Formula & System & Functional & Remark & Thermochemical threshold Eth(0 K) [eV] \\
\hline
electron-impact ion-pair formation from gas-phase SiH(NCO) yielding SiH⁺ and NCO⁻ & - & ωB97M-V//ωB97X-D3(BJ) & not checked against measurements & 8.99 \\
reaction NbOCl(g) + e⁻ → NbCl⁺(g) + O⁻(g) + e⁻ & - & r2SCAN-D4//ωB97X-D3(BJ) & not checked against measurements & 13.35 \\
the gas-phase dissociative electron attachment e⁻ + Si(nPr) → Si⁻ + nPr & - & r2SCAN-D4//ωB97X-D3(BJ) & not checked against measurements & 1.13 \\
gas-phase ion-pair formation e⁻ + W(O)Me2 → W(O)Me⁺ + CH3⁻ + e⁻ & - & CCSD(T)//ωB97X-D3(BJ) & not checked against measurements; a ground state's spin is unsure & 10.65 \\
gas-phase dissociative ionization e⁻ + ZrCl3(OSiMe3) → ZrCl2(OSiMe3)⁺ (rearranged) + Cl + 2 e⁻ & - & B2GP-PLYP-D3(BJ)//ωB97X-D3(BJ) & not checked against measurements & 11.68 \\
loss of Br⁻ from SiOBr on gas-phase electron attachment to leave neutral SiO & - & r2SCAN-D4//ωB97X-D3(BJ) & not checked against measurements & -1.70 \\
production of CF3⁻ plus SeH by dissociative attachment of a free electron to vapor-phase SeH(CF3) & - & r2SCAN-D4//ωB97X-D3(BJ) & not checked against measurements & 1.08 \\
MoCl⁻ + Cl dissociation channel of electron attachment to an isolated MoCl2 molecule & - & CCSD(T)//ωB97X-D3(BJ) & not checked against measurements; a ground state's spin is unsure & 2.69 \\
gas-phase dissociative ionization e⁻ + Co(CO)(NO)(SMe2) → Co(CO)(NO) + Me2S⁺ + 2 e⁻ & - & B2GP-PLYP-D3(BJ)//ωB97X-D3(BJ) & not checked against measurements & 9.88 \\
gas-phase dissociative ionization e⁻ + TaCl3(OMe) → TaCl2(OMe) + Cl⁺ + 2 e⁻ & - & r2SCAN-D4//ωB97X-D3(BJ) & not checked against measurements & 17.44 \\
gas-phase dissociative electron attachment e⁻ + Fe(CO)3(NMe3) → Fe(CO)3⁻ + NMe3 & - & r2SCAN-D4//ωB97X-D3(BJ) & not checked against measurements; a ground state's spin is unsure & -0.42 \\
gas-phase dissociative electron attachment e⁻ + Au(CNMe) → Au⁻ + CNMe & CNMe: methyl isocyanide & B2GP-PLYP-D3(BJ)//ωB97X-D3(BJ) & not checked against measurements & -1.12 \\